Within hybrid DFT (HSE06), N replacing O, with added H, close to the interface of the a-SiO<sub>2</sub>/a-InGaZnO<sub>4</sub> heterostructure, model no. 2 (6.4 Å into the a-InGaZnO<sub>4</sub> from interface 1) (remark: one site in one model; a metastable level; the glass itself may hold the carrier; the defect moves or rebonds away from this site; includes a wider rearrangement of the stack; an unsure charge correction; its depth differs with its charge; this method missed its lab check) is found to have an E<sub>t</sub> − E<sub>v</sub> (+5/+4), a-InGaZnO<sub>4</sub> of 2.55 eV.
Within HISS, an O vacancy with added 2 F near the interface of amorphous HfO2 on amorphous InGaZnO4 (0.0 Å into the amorphous HfO2 from interface 1) (remark: one site in one model; a metastable level in HSE06; includes a wider rearrangement of the stack; involves a charge at which the stack's own anions bond to each other; the same calculation in HSE06 missed its lab check) is found to have an E<sub>t</sub> − E<sub>v</sub> (+2/+1), a-InGaZnO<sub>4</sub> of 2.59 eV.
N_O with added H near the a-Al<sub>2</sub>O<sub>3</sub>/a-InGaZnO<sub>4</sub> interface (0.2 Å into the a-InGaZnO<sub>4</sub> from interface 1) was studied in HISS (remark: one site in one model; a metastable level in HSE06; the glass itself may hold the carrier; the passivant doesn't stay bonded at the defect; includes a wider rearrangement of the stack; its depth differs with its charge; the same calculation in HSE06 missed its lab check), where its E<sub>t</sub> − E<sub>v</sub> (+5/+4), a-InGaZnO<sub>4</sub> equals 3.07 eV and its E<sub>t</sub> − E<sub>v</sub> (+4/+3), a-InGaZnO<sub>4</sub> equals 2.89 eV.